Computed values

At the r²SCAN level, SnPt$_{2}$Ca in P6$_{3}$/mmc shows a colour CIELAB (L*) of 78, a colour CIELAB (a*) of -4, a colour CIELAB (b*) of 7 and a colour CIELAB (C*) of 8.

At the r²SCAN level, Ru$_{2}$NpGd in P4/mmm shows a colour CIELAB (L*) of 79, a colour CIELAB (a*) of 4, a colour CIELAB (b*) of 1 and a colour CIELAB (C*) of 4.

At the r²SCAN level, SrPd3P in P4mm shows a colour CIELAB (L*) of 75, a colour CIELAB (a*) of 1, a colour CIELAB (b*) of -2 and a colour CIELAB (C*) of 2.

According to r²SCAN, YAuSi in Pmmm has a colour CIELAB (L*) of 71, a colour CIELAB (a*) of 1, a colour CIELAB (b*) of 1 and a colour CIELAB (C*) of 1.

According to r²SCAN, Tb2MnGa6 in Fm-3m has a colour CIELAB (L*) of 78, a colour CIELAB (a*) of 1, a colour CIELAB (b*) of 0.00 and a colour CIELAB (C*) of 1.

According to r²SCAN, Ag$_{2}$PdCa$_{5}$ in Pbam has a colour CIELAB (L*) of 85, a colour CIELAB (a*) of 3, a colour CIELAB (b*) of 8 and a colour CIELAB (C*) of 9.

According to r²SCAN, Al$_{3}$Hf$_{5}$C in P6$_{3}$/mcm has a colour CIELAB (L*) of 76, a colour CIELAB (a*) of 3, a colour CIELAB (b*) of 0.00 and a colour CIELAB (C*) of 3.

According to r²SCAN, AlZnZrMg in Pmmm has a colour CIELAB (L*) of 76, a colour CIELAB (a*) of -3, a colour CIELAB (b*) of 5 and a colour CIELAB (C*) of 6.

At the r²SCAN level, LaAu5Ga3 in Cmcm shows a colour CIELAB (L*) of 81, a colour CIELAB (a*) of 2, a colour CIELAB (b*) of 3 and a colour CIELAB (C*) of 4.

According to r²SCAN, IrRuBaSi$_{2}$ in I-4m2 has a colour CIELAB (L*) of 69, a colour CIELAB (a*) of 1, a colour CIELAB (b*) of 3 and a colour CIELAB (C*) of 3.

According to r²SCAN, Co$_{2}$LaBP in I4mm has a colour CIELAB (L*) of 76, a colour CIELAB (a*) of 2, a colour CIELAB (b*) of 11 and a colour CIELAB (C*) of 11.

According to r2SCAN+rVV10, NbZrSe$_{4}$ in P2/m has a colour CIELAB (L*) of 65, a colour CIELAB (a*) of -1, a colour CIELAB (b*) of 13 and a colour CIELAB (C*) of 13.

According to r²SCAN, Mg3Zn8Ga in R3m has a colour CIELAB (L*) of 93, a colour CIELAB (a*) of 0.00, a colour CIELAB (b*) of -1 and a colour CIELAB (C*) of 1.

According to r²SCAN, WV$_{2}$Ti in P4/mmm has a colour CIELAB (L*) of 77, a colour CIELAB (a*) of 2, a colour CIELAB (b*) of 1 and a colour CIELAB (C*) of 2.

According to r²SCAN, PtMo$_{2}$Hf$_{3}$ in P-3m1 has a colour CIELAB (L*) of 81, a colour CIELAB (a*) of 0.00, a colour CIELAB (b*) of 6 and a colour CIELAB (C*) of 6.

According to r2SCAN+rVV10, Bi$_{2}$FeLa$_{4}$ in I4/mmm has a colour CIELAB (L*) of 70, a colour CIELAB (a*) of 2, a colour CIELAB (b*) of -4 and a colour CIELAB (C*) of 4.